We ran the Bethe-Salpeter equation for an X-ray absorption spectrum (on r2SCAN's bands) on CsAg(NO3)2 in C2/m (remark: at one of N's 2 sites) and found that its BSE absorption cross-section at the first N K-edge peak is 7.16 Mb. When Mg2VRh5B2(310) in P4/mbm is calculated with PBEsol, the E_surf is 2.3 J/m². We ran r2SCAN+rVV10 on Ti3NbC4 in R-3m and found that its crystal density is 5.69 g/cm³, its formation energy ΔE_cp relative to the most competing phases is 13 meV atom⁻¹, its cohesive energy (E_coh) is 7.49 eV atom⁻¹ and its DOS at E_F is 0.24 per eV per atom. We ran r2SCAN on HfZnAl2(111) in P4/mmm and found that its work function φ is 4.5 eV. We ran r2SCAN, with independent particles on Y2Cu2Tl in Cmmm and found that its imaginary part of the film's refractive index at 248 nm is 2.13 and its Re(ñ) of the film at 248 nm is 1.44. We ran r2SCAN+rVV10, with independent particles on Mn8Ge in Fmmm and found that its imaginary part of the film's refractive index at 365 nm is 2.51 and its Re(ñ) of the film at 365 nm is 2.74. We ran r2SCAN's bands fitted to HSE06's (with spin-orbit coupling) on Ba4PdO6 in R-3c and found that its input bandgap (HSE06+SOC) is 2.89 eV. When the (001) surface of ZrSnSe4 in P2/m is calculated with r2SCAN, the E_surf is 0.0 J/m².